DFT results

When InGa3Al2As6 [P3m1] is calculated with r2SCAN+rVV10, the me* is 0.09 m_e.